DFT results

Y2PdAu3Ga4 [#21], Sn dopant on a Ga site (site 2 of 3), 1 in every 12 substituted by PET-OMat-S (machine-learned potential) => substitution energy 0.3 eV
CuInSiTe4 [#82], Zn dopant on a Cu site, 1 in every 5 substituted by DFT-HSE06 (remark: doubtful: it includes the strain energy of another functional's geometry) => substitution energy 0.6 eV
ordered Hf0.5Ti0.5Rh3 [#123], Mn dopant on a Hf site, 1 in every 4 substituted by DFT-PBEsol => substitution energy 2.6 eV
La2Pt4Ga3Al [P-4m2], Ba substituting for La, 1 in 8 by DFT-HSE06 => substitution energy 1.5 eV
MgP2 [#33], Se dopant on a P site (site 2 of 2), 1 in every 16 substituted by DFT-HSE06 => substitution energy 0.8 eV
Sn3Ge7Si6 [Cm], P substituting for Ge (site 2 of 7), 1 in 14 by DFT-r2SCAN (remark: doubtful) => substitution energy 0.3 eV
L12 PtNi3 [#221], Hf dopant on a Ni site, 1 in every 24 substituted by DFT-r2SCAN (remark: doubtful) => substitution energy -1.8 eV
Nb4AlSiC2 [#187], As dopant on a Si site, 1 in every 4 substituted by DFT-HSE06 => substitution energy -0.3 eV
Ba2Au2SnAs [#187], Zn dopant on an As site, 1 in every 4 substituted by DFT (LDA) (remark: doubtful: it includes the strain energy of another functional's geometry) => substitution energy 1.4 eV
rhombohedral KNbO3 [#160], Sc dopant on a Nb site, 1 in every 7 substituted by DFT-r2SCAN => substitution energy 3.0 eV
TiNb2C2 [#15], Zr dopant on a Ti site, 1 in every 6 substituted by vdW-DF (remark: doubtful: it includes the strain energy of another functional's geometry) => substitution energy 0.2 eV
Ta2Mo3 [#139], Re dopant on a Mo site (14-fold site), 1 in every 15 substituted by optB86b-vdW (remark: doubtful: it includes the strain energy of another functional's geometry) => substitution energy -0.3 eV
ordered Ga0.75Al0.25N [#160], S dopant on a N site (site 4 of 4), 1 in every 16 substituted by vdW-DF-cx (remark: doubtful: it includes the strain energy of another functional's geometry) => substitution energy 2.7 eV
IrCu2 [#164], Ag dopant on a Cu site, 1 in every 18 substituted by DFT (LDA) (remark: doubtful: it includes the strain energy of another functional's geometry) => substitution energy 0.5 eV
Y8GeAs3Te4 [#166], Se dopant on a Te site (site 1 of 2), 1 in every 8 substituted by SOGGA11 (remark: doubtful: it includes the strain energy of another functional's geometry) => substitution energy -0.3 eV
HfVSi2O7 [#5], Se dopant on an O site (site 1 of 4), 1 in every 21 substituted by DFT-HSE06 (remark: doubtful: it includes the strain energy of another functional's geometry) => substitution energy 5.7 eV
Ca4Bi2Sb [#122], Cd dopant on a Bi site, 1 in every 8 substituted by DFT-PBEsol => substitution energy 0.7 eV
Ti12AgZn3 [#123], Sn dopant on a Zn site (site 2 of 2), 1 in every 6 substituted by DFT-HSE06 => substitution energy -1.1 eV
Mg2HgSe3 [#9], Cd dopant on a Hg site, 1 in every 6 substituted by optB86b-vdW (remark: doubtful: it includes the strain energy of another functional's geometry) => substitution energy -0.9 eV
Au2InSn3 [#187], Hg dopant on an Au site (next to 1 Au, 1 In and 6 Sn), 1 in every 12 substituted by DFT-r2SCAN (remark: doubtful) => substitution energy 0.7 eV
Mg3Zn5S5Se3 [#6], As dopant on a Se site (site 3 of 3), 1 in every 6 substituted by DFT (LDA) (remark: doubtful: it includes the strain energy of another functional's geometry) => substitution energy 2.2 eV
Cs2CaI4 [I4/mmm], Cl substituting for I (2-fold site), 1 in 20 by DFT-PBEsol => substitution energy -0.7 eV
KHS [#63], Sb dopant on a S site, 1 in every 8 substituted by DFT-PBEsol => substitution energy 3.1 eV
ordered In0.5Ga0.5P [#166], Cd dopant on an In site, 1 in every 8 substituted by DFT-r2SCAN => substitution energy 0.6 eV
γ-Mg2GeO4, Ga dopant on a Ge site, 1 in every 8 substituted by MS-B86bl (remark: doubtful: it includes the strain energy of another functional's geometry) => substitution energy 2.2 eV
ZrNbV4 [F-43m], Ti substituting for Zr, 1 in 4 by DFT-HSE06 (remark: doubtful: it includes the strain energy of another functional's geometry) => substitution energy -0.2 eV
zeta-Nb2O5, Ni dopant on a Nb site, 1 in every 8 substituted by DFT-PBEsol => substitution energy 9.9 eV
Cr3Ir [#223], Al dopant on an Ir site, 1 in every 8 substituted by DFT-PBEsol => substitution energy -0.2 eV
Ti5Se4 [#87], Pb dopant on a Ti site (7-fold site), 1 in every 15 substituted by r2SCAN+SOC (remark: doubtful: it includes the strain energy of another functional's geometry) => substitution energy 3.7 eV
bcc Ta, substitutional Cr atom, 1 in every 32 substituted by r2SCAN+rVV10 => substitution energy 0.6 eV
Sr4FeSbO8 [#65], As dopant on an O site (next to 1 Fe), 1 in every 16 substituted by SCAN+rVV10 (remark: not the ground state; doubtful: it includes the strain energy of another functional's geometry) => substitution energy 5.8 eV
VWTaC3 [#156], Sn dopant on a vanadium site, 1 in every 4 substituted by DFT (LDA) (remark: doubtful: it includes the strain energy of another functional's geometry) => substitution energy 5.5 eV